Calculated properties

Hf(NH2)(HF)F on Hf/N-terminated HfN(100)
functional: rev-vdW-DF2
remark: the program warned about an electronic state; some starts fell apart, so it may be short-lived
intramolecular Hf–N bond length of the adsorbed species: 2.15 angstrom
intramolecular N–H bond length of the adsorbed species: 1.03 angstrom